Task: estimate the HSE06 result for K2CdSbH(100) surface (P2_1/m) (slab thickness = 14.1 Å).
Answer: calculated smallest direct gap 1.276 eV